Simulation summary

r²SCAN run on cesium tungstate in Pnma finished: computed Eg = 5.52 eV
r²SCAN run on PdBe3Al2 in R-3m finished: formation energy from the elements = -0.29 eV atom⁻¹
r²SCAN run on BaNiSi(101) in Pnma, nonmagnetic calculation finished: surface energy γ = 0.55 J/m²
VASP and PySCF (embedded CASSCF) run on Rb2NaScF6 doped with trivalent chromium finished: vertical ⁴A_2 → ⁴T_2 transition energy = 1.742 eV, ⁴T_2 Stokes shift = 0.326 eV, emission photon energy = 1.416 eV
optB88-vdW run on ordered BSe0.5S0.5 in P3m1 finished: total magnetic moment per atom = 0.00 Bohr magnetons per atom
r²SCAN+rVV10 run on ZrGe2N4 in P-3m1 finished: cell volume per atom = 12.0 Å³ per atom
HSE run on threefold-coordinated F adjacent to Y in 2 nm HfO2 on 1.17 nm SiO2 finished: EB = 0.541 eV
r²SCAN run on Ca2YO2(PO4) in Cmc2_1 finished: cell volume per atom = 13.4 Å³ per atom